DFT results

reaction Ir(EtCp)(cod)* → Ir(cyclo[C(CHCH3)CHCHCHCH])(cod)* + H* on Ir(111) precovered with 1.2 (EtCp) per nm², 1.61 nm² cell, cod: 1,5-cyclooctadiene by harmonic transition-state theory on rev-vdW-DF2 (remark: this method missed its lab check on clean surfaces' barriers; the barrier may be too high, as the path starts above the reactants' lowest state; may be too fast, as any rise to the separated fragments isn't counted) -> log10 of the forward rate constant in s⁻¹ (200 °C) 4.0, log10 of the forward rate constant in s⁻¹ (300 °C) 5.4, log10 of the forward rate constant in s⁻¹ (400 °C) 6.4
decomposition of surface-bound CH2C(C)O to surface-bound CHC(C)O and hydrogen adatom on Mo(321) by harmonic transition-state theory on optB88-vdW//rev-vdW-DF2 (remark: the same calculation in rev-vdW-DF2 missed its lab check on barriers) -> log10 of the forward rate constant in s⁻¹ (200 °C) 7.3, log10 of the forward rate constant in s⁻¹ (300 °C) 8.3, log10 of the forward rate constant in s⁻¹ (400 °C) 9.0, log10 of the backward rate constant in s⁻¹ (300 °C, per site at unit coverages) 3.9
decomposition of surface-bound CH3CH2CH2CH2 to surface-bound CH3CH2CH2CH and hydrogen adatom on Ru(10-11) by harmonic transition-state theory on RPBE//rev-vdW-DF2 -> log10 of the forward rate constant in s⁻¹ (200 °C) 10.0, log10 of the forward rate constant in s⁻¹ (300 °C) 10.6, log10 of the forward rate constant in s⁻¹ (400 °C) 11.0, log10 of the backward rate constant in s⁻¹ (300 °C, per site at unit coverages) 5.0
reaction H2O* + O* → 2 OH* on Si-terminated tetragonal MoSi2(112) precovered with 14.5 O per nm², supercell area of 1.24 nm² by harmonic transition-state theory on optB88-vdW//rev-vdW-DF2 (remark: the same calculation in rev-vdW-DF2 missed its lab check on clean surfaces' barriers; the surface itself rearranges; the layer has a lower arrangement that the search missed; the layer rearranges into a lower form than its reference; may include a further rebuilding of the surface) -> log10 of the forward rate constant in s⁻¹ (200 °C, per site at unit coverages) 12.0, log10 of the forward rate constant in s⁻¹ (300 °C, per site at unit coverages) 12.2, log10 of the forward rate constant in s⁻¹ (400 °C, per site at unit coverages) 12.4
reaction CH3CHC(O)CHCHCHC* + O* → CH2CHC(O)CHCHCHC* + OH* on the Rh(111) surface by harmonic transition-state theory on RPBE//rev-vdW-DF2 (remark: the barrier may be too low, as DFT didn't follow the whole path) -> log10 of the forward rate constant in s⁻¹ (200 °C, per site at unit coverages) 0.7, log10 of the forward rate constant in s⁻¹ (300 °C, per site at unit coverages) 2.9, log10 of the forward rate constant in s⁻¹ (400 °C, per site at unit coverages) 4.4, log10 of the backward rate constant in s⁻¹ (300 °C, per site at unit coverages) 6.4
surface reaction H2O* + I* → HI* + OH* on the Al-terminated Al3Ti(110) surface by harmonic transition-state theory on rev-vdW-DF2 (remark: this method missed its lab check on barriers; a lower minimum lies just before the saddle) -> log10 of the forward rate constant in s⁻¹ (200 °C, per site at unit coverages) 6.9, log10 of the forward rate constant in s⁻¹ (300 °C, per site at unit coverages) 7.7, log10 of the forward rate constant in s⁻¹ (400 °C, per site at unit coverages) 8.3
reaction Ti(CH3NCH2)(N(CH3)2)3* → Ti(N(CH3)2)3* + CH3NCH2* on Si-terminated C54-TiSi2(111) by harmonic transition-state theory on RPBE//rev-vdW-DF2 (remark: the surface itself rearranges) -> log10 of the forward rate constant in s⁻¹ (200 °C) 0.6, log10 of the forward rate constant in s⁻¹ (300 °C) 2.7, log10 of the forward rate constant in s⁻¹ (400 °C) 4.2, log10 of the backward rate constant in s⁻¹ (300 °C, per site at unit coverages) -1.4
the reaction H2* → 2 H* on Al-terminated RuAl(100) precovered with 7.4 Al per nm², 1.07 nm² cell by harmonic transition-state theory on RPBE//rev-vdW-DF2 (remark: a stray imaginary mode, so a lower structure may lie near) -> log10 of the forward rate constant in s⁻¹ (200 °C) 2.3, log10 of the forward rate constant in s⁻¹ (300 °C) 3.6, log10 of the forward rate constant in s⁻¹ (400 °C) 4.5